one-shot HSE06 on r2SCAN+rVV10 orbitals and geometries gives a freestanding (101)-oriented tetragonal HfO2 (P42/nmc) thin film with a thickness of 5 cation layers (indexed on a 3.6 × 3.6 × 5.2 Å cell, with 4 × (O added as a peroxide) on each face per 45 Å² cell) (remark: not checked against measurements; the bare film is only metastable; it may have no barrier to the lower form; only metastable) an energy change from the bare film (per O added as a peroxide, taking up O2, negative if favorable) of 0.754 eV and a change in ionisation energy from the bare film (from the bulk band edge, mean of both faces) of 0.54 eV.
one-shot HSE06 on r2SCAN+rVV10 orbitals and geometries predicts that a vacuum-separated ZrO2 (100) slab containing 6 cation planes and constructed from the non-centrosymmetric orthorhombic structure (space group Pca2_1) (polar axis c, with 1 × (O added as a peroxide) on each face per 26 Å² cell) (remark: not checked against measurements; the bare film is only metastable; it may have no barrier to the lower form; only metastable) has an energy change from the bare film (per O added as a peroxide, taking up O2, negative if favorable) of 0.234 eV and a change in ionisation energy from the bare film (from the bulk band edge, mean of both faces) of -0.10 eV.
LDA on r2SCAN+rVV10 geometries predicts that a vacuum-separated Hf0.5Zr0.5O2 (101) slab containing 8 cation planes and constructed from the non-centrosymmetric orthorhombic structure (space group Pca2_1) (polar axis c, Hf and Zr in alternate planes, with 1 × (OH⁻ added on the positive face and H⁺ added on the negative face) per 37 Å² cell) (remark: not checked against measurements; the bare film is only metastable) has an energy change from the bare film (per pair of charges put on the faces, taking up H2O, negative if favorable) of -3.217 eV.